Computed values

Crystal, System, Theory, Lattice constant a [Å], Lattice constant c [Å], Density [g/cm³], Mean distance to the nearest neighbour [Å], Shortest distance from Te to its first shell of neighbours [Å], Longest distance from Te to its first shell of neighbours [Å], observed
tsumoite (bismuth monotelluride), +1.6% (0001) biaxial strain, PBE+D3(BJ), 4.497, 23.40, 8.182, 3.116, 3.088, 3.264, "unstrained BiTe (P-3m1): a = 6.47 Å (298 K); unstrained BiTe (tsumoite, hexagonal, P-3m1): density 8.16 g/cm³"